First-principles data

With r2SCAN, we obtain for MoNbO₄ [Cmmm] a shear modulus of 78 GPa and a Young's modulus of 209 GPa.
With r2SCAN, we obtain for SmAu2Si2 [I4/mmm] a shear modulus of 54 GPa and a Young's modulus of 143 GPa.
Calculations on 1T-GeS₂ with r2SCAN+rVV10 yield a shear modulus of 28 GPa and a Young's modulus of 68 GPa. In experiments on GeS2 (amorphous), the shear modulus is 6.06 GPa (glass, listed for glass transition range) and the Young's modulus is 20 GPa.
Calculations on olivine GeMn₂S₄ with r2SCAN yield a shear modulus of 30 GPa and a Young's modulus of 77 GPa.
With r2SCAN, we obtain for GeSi₂V₅ [I4/mcm] a shear modulus of 127 GPa and a Young's modulus of 313 GPa.
Calculations on InLaPt [P6̄2m] with r2SCAN yield a shear modulus of 31 GPa and a Young's modulus of 85 GPa.
With r2SCAN, we obtain for As₂O₉Si₃ [P6₃/m] a shear modulus of 32 GPa and a Young's modulus of 70 GPa.
With r2SCAN+U, we obtain for Tl2Mn2(SO4)3 [P213] a shear modulus of 27 GPa and a Young's modulus of 70 GPa.